First-principles data

Compound & Space group & Case & Functional & Remark & Formation energy per atom [eV/atom] & experimental value \\
\hline
Zr$_{5}$FeZn$_{4}$ & P4/mmm & - & LDA & - & -0.3 & - \\
Co2Ni12CuAg & Cmmm & - & SevenNet-0 (machine-learned potential) & - & 0.1 & - \\
Cu$_{2}$GeSe$_{2}$Te & Imm2 & - & r²SCAN-L & doubtful: it includes the strain energy of another functional's geometry & -0.2 & - \\
Hf$_{3}$Au$_{5}$ & P4/mmm & - & PET-OMat-S (machine-learned potential) & - & -0.6 & - \\
CuAlTe2 & P42/m & - & r²SCAN & - & -0.3 & - \\
Sr$_{4}$Al$_{6}$O$_{12}$Te & I$\bar{4}$3m & - & PBEsol & - & -2.9 & - \\
ordered W$_{0.5}$Mo$_{0.5}$Se$_{3}$ & P3m1 & - & LDA & doubtful: it includes the strain energy of another functional's geometry & 0.2 & - \\
TiN & P6$_{3}$/mmc & - & PBEsol & - & -1.7 & TiN (Fm-3m): formation enthalpy -337.6 kJ/mol (298.15 K) \\
CuRuAl$_{2}$ & P4/mmm & - & LDA & doubtful: it includes the strain energy of another functional's geometry & -0.5 & - \\
Ge$_{6}$SnS$_{3}$Se$_{4}$ & Cm & - & r²SCAN & doubtful: it includes the strain energy of another functional's geometry & -0.2 & - \\
InTe2 & C2/m & - & r²SCAN & doubtful: it relaxed to a cell whose proportions differ from the given one's by over 8% & -0.3 & - \\
ordered In$_{0.5}$Ga$_{0.5}$As & P3m1 & - & r²SCAN & - & -0.4 & - \\
SnGaSiN$_{3}$ & Cc & - & MACE-MPA-0 (machine-learned potential) & - & -0.4 & - \\
Pt$_{2}$NiAl$_{3}$ & P4/mmm & - & r²SCAN & - & -0.9 & - \\
CrAg$_{5}$ & C2/m & - & LDA & doubtful: it includes the strain energy of another functional's geometry & 0.3 & - \\
CaFe$_{4}$Sb$_{12}$ skutterudite & - & ferromagnetic configuration & WC & doubtful: it includes the strain energy of another functional's geometry & -0.2 & - \\